Calculations on an interstitial Ni atom in cubic yttrium oxide (space group Ia-3, No. 206) with r²SCAN (remark: a lower state may be missing) yield a unpaired electrons (charge +4) of 0.0, a unpaired electrons (charge +3) of 1, a unpaired electrons (charge +2) of 2, a unpaired electrons (charge +1) of 1, a unpaired electrons (charge 0) of 0.0 and a unpaired electrons (charge -1) of 1. Calculations on a Rh atom occupying a Zn lattice site in zinc telluride with r2SCAN+rVV10 (remark: the spin is unsure) yield a unpaired electrons (charge 0) of 3, a unpaired electrons (charge -1) of 2, a unpaired electrons (charge -2) of 1, a local moment on the Rh atom (charge 0, in its PAW sphere) of 1.63 μB, a local moment on the Rh atom (charge -1, in its PAW sphere) of 1.26 μB and a local moment on the Rh atom (charge -2, in its PAW sphere) of 0.69 μB. Calculations on a Rh atom occupying a Hf lattice site in 1T-hafnium disulfide with r2SCAN+rVV10 (remark: the spin is unsure) yield a unpaired electrons (charge 0) of 1 and a unpaired electrons (charge -1) of 0.0. With r2SCAN+rVV10, we obtain for a W atom occupying a Sb lattice site in stibnite antimony trisulfide (at the 4c position, 5 × S at ⟨d⟩ = 2.70 Å) (remark: the spin is unsure) a unpaired electrons (charge +3) of 0.0, a unpaired electrons (charge +2) of 1, a unpaired electrons (charge +1) of 2, a unpaired electrons (charge 0) of 3, a unpaired electrons (charge -2) of 3 and a local moment on the W atom (charge +2, in its PAW sphere) of 0.79 μB. Calculations on a Sr atom occupying a Ga lattice site in gallium antimonide with r2SCAN+rVV10 yield a unpaired electrons (charge +1) of 0.0, a unpaired electrons (charge 0) of 1, a unpaired electrons (charge -1) of 0.0 and a local moment on the Sr atom (charge 0, in its PAW sphere) of 0.02 μB. With r²SCAN, we obtain for C on O's site in MgO (space group Fm-3m) (remark: the spin is unsure) a unpaired electrons (charge +6) of 0.0. Calculations on an interstitial Pt atom in boron nitride (space group F-43m, No. 216) with r²SCAN (remark: the spin is unsure; a lower state may be missing) yield a unpaired electrons (charge +2) of 0.0. With r²SCAN, we obtain for Pb on Zn's site in MgZnO2 (space group Pmc21) (an ordered alloy) a unpaired electrons (charge +2) of 0.0, a unpaired electrons (charge +1) of 1, a unpaired electrons (charge 0) of 0.0 and a local moment on the Pb atom (charge +1, in its PAW sphere) of 0.16 μB. Calculations on an interstitial Ta atom in 2H-molybdenum ditelluride with r2SCAN+rVV10 (remark: the spin is unsure; a lower state may be missing) yield a unpaired electrons (charge 0) of 1, a unpaired electrons (charge -1) of 0.0 and a local moment on the Ta atom (charge 0, in its PAW sphere) of 0.11 μB. Calculations on a Bi atom occupying an Al lattice site in ordered Ga0.25Al0.75P (space group P-43m, No. 215) (ordered alloy) with r²SCAN yield a unpaired electrons (charge +2) of 0.0, a unpaired electrons (charge +1) of 1, a unpaired electrons (charge 0) of 0.0 and a local moment on the Bi atom (charge +1, in its PAW sphere) of 0.00 μB. Calculations on interstitial Ru in cubic La2O3 (space group Ia-3) with r²SCAN (remark: the spin is unsure; a lower state may be missing) yield a unpaired electrons (charge +5) of 3, a unpaired electrons (charge +4) of 2, a unpaired electrons (charge +3) of 1, a unpaired electrons (charge +2) of 0.0, a unpaired electrons (charge +1) of 1 and a unpaired electrons (charge 0) of 0.0. With r²SCAN, we obtain for a Ru atom occupying a Zr lattice site in lead zirconate (space group Pbam, No. 55) (remark: the spin is unsure) a unpaired electrons (charge -2) of 0.0, a local moment on the Ru atom (charge +3, in its PAW sphere) of 0.76 μB, a local moment on the Ru atom (charge +2, in its PAW sphere) of 1.43 μB, a local moment on the Ru atom (charge +1, in its PAW sphere) of 2.02 μB, a local moment on the Ru atom (charge 0, in its PAW sphere) of 1.50 μB and a local moment on the Ru atom (charge -1, in its PAW sphere) of 0.84 μB. With r2SCAN+rVV10, we obtain for N on S's site in Ge4SeS3 (space group P-1) (an ordered alloy, on the 2i site with 3 Ge neighbours at a mean 2.44 Å) a unpaired electrons (charge 0) of 1 and a unpaired electrons (charge -1) of 0.0. With r²SCAN, we obtain for Pd on Al's site in Al7BN8 (space group Cm) (an ordered alloy, on the 4b site with 4 N neighbours at a mean 1.90 Å) (remark: the spin is unsure) a unpaired electrons (charge +3) of 0.0, a unpaired electrons (charge +2) of 1, a unpaired electrons (charge +1) of 0.0, a unpaired electrons (charge 0) of 1, a unpaired electrons (charge -2) of 1 and a unpaired electrons (charge -3) of 0.0. Calculations on a H atom occupying a P lattice site in ordered In0.25Al0.75P (space group P-43m, No. 215) (ordered alloy) with r²SCAN yield a unpaired electrons (charge +2) of 0.0, a unpaired electrons (charge 0) of 0.0, a unpaired electrons (charge -1) of 1, a unpaired electrons (charge -2) of 0.0 and a local moment on the H atom (charge -1, in its PAW sphere) of -0.01 μB. Calculations on a Be atom occupying a Nb lattice site in ζ-niobium pentoxide with r²SCAN yield a unpaired electrons (charge +3) of 0.0, a unpaired electrons (charge +2) of 1, a unpaired electrons (charge +1) of 0.0, a unpaired electrons (charge 0) of 1, a unpaired electrons (charge -1) of 0.0 and a unpaired electrons (charge -3) of 0.0. With r2SCAN+rVV10, we obtain for an interstitial Ni atom in ordered Ga0.5Al0.5Sb (space group P-4m2, No. 115) (ordered alloy) (remark: a lower state may be missing) a unpaired electrons (charge +1) of 1, a unpaired electrons (charge 0) of 0.0 and a local moment on the Ni atom (charge +1, in its PAW sphere) of 0.33 μB. With r2SCAN+rVV10, we obtain for a W atom occupying a Zn lattice site in ordered Mg0.5Zn0.5Se (space group P-4m2, No. 115) (ordered alloy) (remark: the spin is unsure) a unpaired electrons (charge +2) of 2, a unpaired electrons (charge 0) of 4, a unpaired electrons (charge -1) of 5, a local moment on the W atom (charge +2, in its PAW sphere) of 1.59 μB, a local moment on the W atom (charge 0, in its PAW sphere) of 2.92 μB and a local moment on the W atom (charge -1, in its PAW sphere) of 3.39 μB. With r²SCAN, we obtain for a Co atom occupying a Hf lattice site in ordered Hf0.5Zr0.5O2 (space group P-1, No. 2) (ordered alloy) a unpaired electrons (charge +1) of 2, a unpaired electrons (charge -1) of 4, a unpaired electrons (charge -2) of 3, a unpaired electrons (charge -3) of 2, a local moment on the Co atom (charge +1, in its PAW sphere) of 1.30 μB and a local moment on the Co atom (charge -1, in its PAW sphere) of 3.02 μB. With r2SCAN+rVV10, we obtain for interstitial Ta in orthorhombic Sb2Se3 (space group Pnma) (remark: the spin is unsure; a lower state may be missing; the guest may have taken a host atom's site) a unpaired electrons (charge +2) of 1. Calculations on an Ag atom occupying a Zn lattice site in zincblende zinc sulfide with r²SCAN yield a unpaired electrons (charge 0) of 1 and a unpaired electrons (charge -1) of 0.0. With r²SCAN, we obtain for a Ti atom occupying a Zn lattice site in ordered ZnSe0.25S0.75 (space group P-43m, No. 215) (ordered alloy) (remark: the spin is unsure) a unpaired electrons (charge +2) of 0.0, a unpaired electrons (charge +1) of 1, a unpaired electrons (charge 0) of 2, a local moment on the Ti atom (charge +1, in its PAW sphere) of 0.90 μB and a local moment on the Ti atom (charge 0, in its PAW sphere) of 1.60 μB. Calculations on a Fe atom occupying a Bi lattice site in BiSbTe3 (space group P2/m, No. 10) (ordered alloy) with r2SCAN+rVV10 yield a unpaired electrons (charge 0) of 5, a unpaired electrons (charge -1) of 4, a local moment on the Fe atom (charge 0, in its PAW sphere) of 3.58 μB and a local moment on the Fe atom (charge -1, in its PAW sphere) of 3.36 μB. With r²SCAN, we obtain for Ta on Zn's site in MgZn3Se4 (space group P-43m) (an ordered alloy) (remark: the spin is unsure) a unpaired electrons (charge +3) of 0.0, a unpaired electrons (charge +2) of 1, a unpaired electrons (charge +1) of 2, a local moment on the Ta atom (charge +2, in its PAW sphere) of 0.68 μB and a local moment on the Ta atom (charge +1, in its PAW sphere) of 1.32 μB. Calculations on Ti on Si's site in ZrSiO4 (space group I41/amd) with r²SCAN yield a unpaired electrons (charge +2) of 0.0, a unpaired electrons (charge +1) of 1, a unpaired electrons (charge 0) of 0.0 and a unpaired electrons (charge -1) of 1. With r²SCAN, we obtain for Pb on Al's site in ScAl7N8 (space group Cm) (an ordered alloy, on the 2a site with 4 N neighbours at a mean 1.91 Å) a unpaired electrons (charge +1) of 0.0, a unpaired electrons (charge 0) of 1, a unpaired electrons (charge -1) of 0.0, a unpaired electrons (charge -2) of 1, a local moment on the Pb atom (charge 0, in its PAW sphere) of 0.14 μB and a local moment on the Pb atom (charge -2, in its PAW sphere) of 0.15 μB. Calculations on a vanadium atom occupying a Ge lattice site in α-germanium selenide with r2SCAN+rVV10 yield a unpaired electrons (charge 0) of 3, a unpaired electrons (charge -2) of 3, a local moment on the V atom (charge 0, in its PAW sphere) of 2.52 μB and a local moment on the V atom (charge -2, in its PAW sphere) of 2.39 μB. With r²SCAN, we obtain for a vanadium atom occupying a Pb lattice site in tetragonal lead titanate (space group P4mm, No. 99) a unpaired electrons (charge +3) of 0.0, a unpaired electrons (charge +1) of 2, a unpaired electrons (charge 0) of 3, a local moment on the V atom (charge +1, in its PAW sphere) of 1.82 μB and a local moment on the V atom (charge 0, in its PAW sphere) of 2.41 μB. With r²SCAN, we obtain for a Nb atom occupying a Pb lattice site in ordered PbZr0.5Ti0.5O3 (space group R3m, No. 160) (3a site, CN = 9 (O), d_avg = 2.77 Å) (remark: the spin is unsure) a unpaired electrons (charge -1) of 0.0. Calculations on a Na atom occupying an In lattice site in ordered In0.5Al0.5P (space group P-4m2, No. 115) with r²SCAN yield a unpaired electrons (charge +1) of 1, a unpaired electrons (charge -1) of 1, a unpaired electrons (charge -2) of 0.0, a local moment on the Na atom (charge +1, in its PAW sphere) of 0.00 μB and a local moment on the Na atom (charge -1, in its PAW sphere) of 0.01 μB. Calculations on an interstitial Au atom in zincblende boron phosphide (space group F-43m, No. 216) with r²SCAN (remark: the spin is unsure; a lower state may be missing) yield a unpaired electrons (charge +1) of 0.0, a unpaired electrons (charge 0) of 1, a unpaired electrons (charge -1) of 0.0 and a local moment on the Au atom (charge 0, in its PAW sphere) of 0.05 μB. Calculations on an interstitial W atom in ordered Ga0.75Al0.25P (space group P-43m, No. 215) (ordered alloy) with r²SCAN (remark: the spin is unsure; a lower state may be missing) yield a unpaired electrons (charge +3) of 3, a unpaired electrons (charge +2) of 2, a unpaired electrons (charge +1) of 1, a unpaired electrons (charge 0) of 0.0, a local moment on the W atom (charge +3, in its PAW sphere) of 1.95 μB and a local moment on the W atom (charge +2, in its PAW sphere) of 1.28 μB.